With r2SCAN on HSE06 geometries, we obtain for Fe incorporated on the Ga sublattice adjacent to interstitial Li in GaN (charge +1, spin 5/2, about Cs symmetry, nucleus: Ga with 4 N at 1.94 to 1.95 Å, 3.19 Å from the atom with the most spin, mean of 2 alike, the lower in isotropic coupling's size of 2 such) a quadrupole coupling eQVzz/h of ⁶⁹Ga of -4.86 MHz and a net spin on the atom (in its Voronoi cell) of 0.010 electrons. With PBEsol on HSE06 geometries, we obtain for Li incorporated on the Ga sublattice in monoclinic Ga2O3 (charge +1, spin 3/2, on the Ga site with 4 O at a mean 1.84 Å, about Cs symmetry, nucleus: Ga with 6 O at 1.93 to 2.06 Å, 4.39 Å from the atom with the most spin, mean of 2 alike) (remark: the ground state is unsure; the sign means little, as η is near 1) a quadrupole coupling eQVzz/h of ⁶⁹Ga of 10.5 MHz.